DFT results

gaseous CoH(CO)2, name: dicarbonylhydridocobalt by B2GP-PLYP-D3(BJ)//ωB97X-D3(BJ) (remark: not checked against measurements; spin-contaminated) -> adiabatic ionization energy 7.65 eV
bare NiSi(010), in the setting Pnma, whose b is the shortest axis, O atom (bonded to H, and to Si of the surface) of intact adsorbed OH, coverage 0.89 per nm² by r²SCAN+rVV10 (remark: the thin slab distorts; the surface is metastable, as it has a lower form) -> bond length O-H 0.96 Å, bond length O-Si (to the surface) 1.65 Å, height above the adsorbate-free surface's top heavy atom 1.7 Å
Hf-doped wurtzite GaN with Hf on 6.25% of cation sites and charge-compensating vacancies on 2.08% of cation sites, single-domain, fully relaxed Ga$_{44}$Hf$_{3}$N$_{48}$ supercell, one special quasi-random structure by r²SCAN+rVV10 (remark: not checked against measurements) -> elastic constant C11 331 GPa, elastic constant C12 135 GPa, elastic constant C13 100 GPa, elastic constant C33 351 GPa, elastic constant C44 88 GPa
the gas-phase protolysis Rh(CH2CHCHCH2)Cp + HCOOH → Rh(CH2CHCHCH2)(HCOO) + CpH by ωB97M-V//ωB97X-D3(BJ) -> Eckart tunneling factor at the highest transition state (100 °C) 3.6, Eckart tunneling factor at the highest transition state (200 °C) 2.2, Eckart tunneling factor at the highest transition state (300 °C) 1.7, Eckart tunneling factor at the highest transition state (400 °C) 1.5
dissociative electron ionisation of isolated Mo(CO)2(NH3) (products: Mo(CO)(NH3), CO⁺, 2 e⁻) by r²SCAN-D4//ωB97X-D3(BJ) (remark: not checked against measurements; a ground state's spin is unsure) -> thermochemical threshold energy at 0 K 15.91 eV
am-InGaZnO$_{4}$, O atom (bonded to 1 In, 1 Ga and 2 Zn; 3.23 Å from the defect) at an O vacancy (charge 0; the missing O was bonded to 1 In and 2 Zn; nearest metals Zn at 1.9 Å, In at 1.9 Å, Zn at 2.3 Å, Ga at 2.8 Å and Ga at 3.0 Å) by LAK on r²SCAN geometries (remark: such values missed their lab check; a learned potential made the glass) -> quadrupole coupling C_Q of ¹⁷O 3.56 MHz
Ir in Fm-3m, free-standing 1.11 nm thick (111) film, 5 atomic layers, with 7.8 N atoms/nm² adsorbed in an ordered layer on the top face by r²SCAN (remark: the adsorbed layer is unstable against desorbing as molecules) -> relaxed interlayer spacing (layers 1 and 2 from the top) 2.292 Å, relaxed interlayer spacing (layers 2 and 3 from the top) 2.207 Å, relaxed interlayer spacing (layers 3 and 4 from the top) 2.222 Å
interstitial Ru in amorphous La$_{2}$Si$_{2}$O$_{7}$, defect charge +2, E$_{F}$ at mid-gap, mean over cells (lowest-energy site in each) by r²SCAN+rVV10 on r²SCAN geometries (remark: not checked against measurements; a learned potential made the glass) -> solution energy (against bulk Ru) 2.61 eV, solution energy (against a free Ru atom) -4.06 eV
pre-reaction complex of the gas-phase ligand exchange Zn(C$_{2}$H$_{5}$)$_{2}$ + Al(CH$_{3}$)$_{3}$ → Zn(C$_{2}$H$_{5}$)(CH$_{3}$) + Al(C$_{2}$H$_{5}$)(CH$_{3}$)$_{2}$, spin singlet by ωB97M-V//ωB97X-D3(BJ) (remark: not checked against measurements) -> enthalpy at 298 K relative to the separated reactants -39.7 kJ/mol
the aqueous oxidation of the Si-H bond of SiH3-H by HO2⁻, 3 further explicit waters, etchant at 1 mol/L, multistep oxidation by r²SCAN-D4/SMD//B3LYP-D4 (remark: this method missed its lab check) -> Gibbs energy barrier at 25 °C (largest rise from the reactants or any minimum reached first) 36.9 kJ/mol, log10 of the Eyring rate per bond in s⁻¹ (25 °C, 1 mol/L of etchant) 6.3
transition state of the gas-phase protolysis Rh(acac)(cod) + N2H4 → Rh(NH2NH)(cod) + Hacac, singlet path; Hacac: acetylacetone (enol), acac: acetylacetonate, cod: 1,5-cyclooctadiene by ωB97X-D3(BJ) -> magnitude of the imaginary frequency 270 cm-1, total Hirshfeld charge on the first reactant's atoms -0.15 e
C$_{6}$H$_{6}$ adlayer on the Ru(10$\bar{1}$5) surface, periodic surface cell of 1.69 square nanometres by optB88-vdW//rev-vdW-DF2 (remark: not checked against measurements; a forced packing, past saturation) -> mean adsorption energy per adsorbate (negative if bound) (3.0 per nm²) -1.54 eV